First-principles data

ScAlP2 (P-4m2) was studied in DFT (PBEsol), where its density equals 2.426 g/cm³, its mean nearest-neighbour (NN) spacing equals 2.426 Å, its a-axis length equals 3.951 Å, its unit-cell edge length c equals 5.871 Å and its average P-site bond length (4 nearest neighbors) equals 2.463 Å.
Within DFT (PBEsol), ordered Ba₀.₅Sr₀.₅Te (P4/mmm) is found to have a density of 5.084 g/cm³, a mean nearest-neighbour (NN) spacing of 3.397 Å, an avg. distance from Ba to its 6 NNs of 3.397 Å and an avg. distance from Sr to its 6 NNs of 3.397 Å.
Within DFT (PBEsol), InAl₂N₃ (I4̄m2) is found to have a density of 4.870 g/cm³, a mean nearest-neighbour (NN) spacing of 1.947 Å, an a-axis length of 3.234 Å, a unit-cell edge length c of 13.75 Å and an average Al-site bond length (4 nearest neighbors) of 1.914 Å.
Within DFT (PBEsol), WMoCAl (P3m1) is found to have a density of 10.25 g/cm³, a mean nearest-neighbour (NN) spacing of 2.307 Å, an a-axis length of 2.889 Å, a unit-cell edge length c of 7.147 Å and an average Al-site bond length (6 nearest neighbors) of 2.758 Å.
Within DFT (PBEsol), ordered InSb₀.₅P₀.₅ (P4̄m2) is found to have a density of 5.329 g/cm³, a mean nearest-neighbour (NN) spacing of 2.642 Å, an avg. distance from P to its 4 NNs of 2.597 Å and an avg. distance from Sb to its 4 NNs of 2.778 Å.
Within DFT (PBEsol), HfZrV2N4 (P4/mmm) is found to have a density of 8.629 g/cm³, a mean nearest-neighbour (NN) spacing of 2.161 Å, an a-axis length of 3.075 Å, a unit-cell edge length c of 8.703 Å and an average V-site bond length (6 nearest neighbors) of 2.175 Å.
Within DFT (PBEsol), CsCl-type YZn (ε_[001] = -3%, uniaxial) is found to have a density of 5.917 g/cm³, a mean nearest-neighbour (NN) spacing of 3.042 Å, a shortest Y nearest-neighbour distance of 3.042 Å, a maximum first-shell Y–neighbour separation r_max of 3.042 Å and a mean ε_trans of 1.107 %.
KTaO₃ (Pm3̄m) (ε_[001] = -3%, uniaxial) was studied in r2SCAN meta-GGA, where its density equals 7.122 g/cm³, its mean nearest-neighbour (NN) spacing equals 2.136 Å, its shortest O nearest-neighbour distance equals 1.938 Å, its maximum first-shell O–neighbour separation r_max equals 2.008 Å and its mean ε_trans equals 0.486 %. When unstrained KTaO3 (cubic perovskite, Pm-3m) is measured, the density is 7.012 g/cm³.
Within DFT (PBEsol), TaW2Ti (Pmmm) is found to have a density of 15.41 g/cm³, a mean nearest-neighbour (NN) spacing of 2.742 Å, an a-axis length of 3.165 Å, a b-axis lattice constant of 4.479 Å, a unit-cell edge length c of 4.535 Å and an average Ti-site bond length (8 nearest neighbors) of 2.754 Å.
AlB2-type TaB₂ was studied in DFT (PBEsol), where its density equals 12.42 g/cm³, its mean nearest-neighbour (NN) spacing equals 1.995 Å, its a-axis length equals 3.085 Å, its unit-cell edge length c equals 3.288 Å and its average Ta-site bond length (12 nearest neighbors) equals 2.424 Å. When it is measured, the density is 12.6 g/cm³ (298 K) and a = 3.088, c = 3.226 Å (hexagonal).
α-quartz SiO₂ (P3₁21) was studied in DFT (PBEsol), where its density equals 2.588 g/cm³, its mean nearest-neighbour (NN) spacing equals 1.630 Å, its a-axis length equals 4.950 Å, its unit-cell edge length c equals 5.451 Å and its shortest Si nearest-neighbor distance equals 1.630 Å. Experiment gives it a density of 2.65 g/cm³ (β-quartz (low-temperature, trigonal), 298 K) and a = 4.914, c = 5.405 Å (α-quartz).
TiWRhCu (P4mm) was studied in r2SCAN meta-GGA, where its density equals 11.52 g/cm³, its mean nearest-neighbour (NN) spacing equals 2.606 Å, its a-axis length equals 3.134 Å, its unit-cell edge length c equals 5.843 Å and its average Rh-site bond length (14 nearest neighbors) equals 2.822 Å.